rhombohedral InGeBr<sub>3</sub> (R-3), (10-11) face, 12.2 Å slab
functional: optB88-vdW
EA: 3.7 eV

InAlBP3 (Pmn21), (110) surface, 10.5 Å film
functional: r2SCAN
EA: 4.3 eV

beta-platinum dioxide, (110) face, 6.4 Å slab
functional: r2SCAN
EA: 6.8 eV

CsRbZn2P2 (P-3m1), (11-20) surface, 10.2 Å film
functional: r2SCAN
EA: 1.9 eV

orthorhombic Ba<sub>2</sub>HgSb<sub>2</sub> (Cmc2<sub>1</sub>), (100) face, 4.9 Å slab
functional: PBEsol
EA: 1.6 eV

trigonal CsNa<sub>2</sub>Bi (P-3m1), (10-11) face, 8.9 Å slab
functional: r2SCAN
EA: 2.3 eV

SrSnS2 (P21/m), (100) surface, 4.2 Å film
functional: LDA
EA: 2.5 eV

In2GaPSb2 (I-4m2), (100) surface, 10.9 Å film
functional: r²SCAN+SOC
EA: 4.0 eV